compound & system & method & result \\
\hline
hydrogen-passivated silicon (110) surface outside the reaction site & reaction Si3H8(g) → SiH(SiH3)2* + H* (dissociative adsorption) at two top atoms that face each other across a trough (bare Si and bare Si), 1.25 nm² simulation cell & r2SCAN+rVV10 & Si-Si internuclear distance across the new bond in the optimized product structure 2.36 Å; formed H-Si bond length in the final state (FS) 1.49 Å \\
3C-SiC(001)-2×1:H & reaction SiCl2(g) + H* → SiHCl2* (insertion in a surface bond) at a surface Si atom, 1.52 nm² simulation cell & r2SCAN+rVV10 & Si-Si internuclear distance across the new bond in the optimized product structure 2.38 Å; formed Si-H bond length in the final state (FS) 1.47 Å \\